Calculated properties

With r2SCAN meta-GGA, we obtain for VWN₂ [No. 189] a formation energy from the elements of -0.88 eV per atom. With HSE06 hybrid DFT, we obtain for Mg₃GaN [No. 221] a formation energy from the elements of -0.38 eV per atom. Calculations on Ti₂TaW₃ [No. 65] with DFT (PBEsol) yield a formation energy from the elements of 0.02 eV per atom. Calculations on Mg₂CuGaTe₄ [No. 121] with MS2 yield a formation energy from the elements of -0.56 eV per atom. With SCAN, we obtain for MgCu2SnTe3Se [Cm] (remark: doubtful: it includes the strain energy of another functional's geometry) a formation energy from the elements of -0.38 eV per atom. With vdW-DF3-opt1, we obtain for Rb2Na2ZrS3Se [P1] a formation energy from the elements of -1.39 eV per atom. Calculations on Ti₂Cr₃Mo [No. 166] with r2SCAN meta-GGA yield a formation energy from the elements of 0.08 eV per atom. Calculations on KNaCa₂Br₆ [No. 146] with r²SCAN+D3(BJ) (remark: doubtful: it includes the strain energy of another functional's geometry) yield a formation energy from the elements of -2.31 eV per atom. Calculations on BeCd₃Te₄ [No. 121] with DFT (PBEsol) yield a formation energy from the elements of -0.36 eV per atom. With PET-MAD-S 1.6 (machine-learned potential), we obtain for CaYS₂ [No. 123] a formation energy from the elements of -2.34 eV per atom. With HSE06 hybrid DFT, we obtain for TaNi [No. 129] a formation energy from the elements of -0.26 eV per atom. With RPA@PBEsol, we obtain for Mn₂RuSi [No. 47] (remark: doubtful: it includes the strain energy of another functional's geometry) a formation energy from the elements of -0.33 eV per atom. With optB88-vdW, we obtain for ZrTiSnS₆ [No. 8] a formation energy from the elements of -1.27 eV per atom. With DFT (PBEsol), we obtain for Au₂CuAg₂Sn [No. 160] a formation energy from the elements of 0.14 eV per atom. Calculations on HfSn4S3Se7 [P3m1] with r2SCAN meta-GGA (remark: doubtful: it includes the strain energy of another functional's geometry) yield a formation energy from the elements of -0.67 eV per atom. With r2SCAN meta-GGA, we obtain for Zn₂Cd₂Se₂TeS [No. 1] a formation energy from the elements of -0.75 eV per atom. Calculations on Cu₃VS₃Se [No. 160] with PET-MAD-S 1.6 (machine-learned potential) yield a formation energy from the elements of -0.70 eV per atom. Calculations on GaAl₂B₂P₅ [No. 44] with PET-OMAD-S (machine-learned potential) yield a formation energy from the elements of -0.29 eV per atom. Calculations on HfSn3SSe7 [P3m1] with DFT-LDA yield a formation energy from the elements of -0.60 eV per atom. With r²SCAN+rVV10, we obtain for In₂AlNAs₂ [No. 119] a formation energy from the elements of -0.24 eV per atom. Calculations on Sn₃ZrSe₈ [No. 164] with DFT (PBEsol) (remark: doubtful: it includes the strain energy of another functional's geometry) yield a formation energy from the elements of -0.55 eV per atom. With DFT (PBEsol), we obtain for LaAlBr6 [Fm-3m] a formation energy from the elements of -1.54 eV per atom. With r2SCAN meta-GGA, we obtain for silver lanthanum double molybdate [No. 82] a formation energy from the elements of -2.35 eV per atom. Calculations on Lu₂AsTe [No. 166] with DFT (PBEsol) yield a formation energy from the elements of -1.38 eV per atom.